Within r2SCAN, Al4ZnAs4S (R3m) ((0001)-plane biaxial strain: +2.4%, cell clamped out of plane) is found to have a lowest zone-center optical phonon frequency (negative if imaginary) of 54.22 cm^-1, a direction-averaged optical dielectric constant of 7.816 and a polarization-averaged long-wavelength refractive index of 2.796.
Al2BP2As (I-4m2) was studied in PET-OMat-S (machine-learned potential), where its lowest zone-center optical phonon frequency (negative if imaginary) equals 99.44 cm^-1, its Tr(κL)/3 at 300 K equals 25.36 W/m-K, its κL perpendicular to c at 300 K equals 29.70 W/m-K and its orientation-averaged phonon thermal conductivity at 300 K for isotopically pure material equals 25.48 W/m-K.
Within rigid-ion Morse (force field), MgGeO3 ilmenite (+1.5% (10-10) biaxial strain) is found to have a lowest zone-center optical phonon frequency (negative if imaginary) of 191.4 cm^-1.
MgIn2SiO6 (R-3) was studied in PBEsol, where its lowest zone-center optical phonon frequency (negative if imaginary) equals 101.8 cm^-1, its direction-averaged optical dielectric constant equals 4.406, its polarization-averaged long-wavelength refractive index equals 2.099 and its ne − no equals -0.060.
Within HSE06, ZrCaCl6 (Fm-3m) is found to have a lowest zone-center optical phonon frequency (negative if imaginary) of -34.64 cm^-1.
Within LDA, L12 AgPt3 (Pm-3m) (under uniaxial strain of -0.8% in the [001] direction) is found to have a lowest zone-center optical phonon frequency (negative if imaginary) of 125.0 cm^-1.
Within PET-OMAD-S (machine-learned potential), CdAgBi (P63mc) is found to have a lowest zone-center optical phonon frequency (negative if imaginary) of 39.39 cm^-1.
Rh2HfSc2 (P-3m1) was studied in HSE06, where its lowest zone-center optical phonon frequency (negative if imaginary) equals 128.5 cm^-1.